Crystal  Case  Theory  Remark  Infrared intensity (per cell, field normal to the surface) [km/mol]
β-Si3N4(0001) with surface densities of 6.0 nm⁻² for NH2 and 6.0 nm⁻² for NH  band of the symmetric N-H stretch of hydrogen-bonded NH2 bonded to Si (one mode per cell) at the reacting site after the step Mo(CO)6 → Mo(CO)5* + CO, cell covering 1.5 square nanometres  GGA-PBEsol  not checked against measurements; the product may have lower forms  0.0
SiO2(101) (α-cristobalite, 4.9 single silanols/nm²)  band of the scissor of CH2 bonded to C and Si (one mode per cell) at the reacting site after the step O-H* + Si(nPr)(OMe)3 → O-Si(nPr)(OMe)2* + MeOH, cell covering 1.6 square nanometres  r2SCAN+rVV10  not checked against measurements; the product may have lower forms  5.3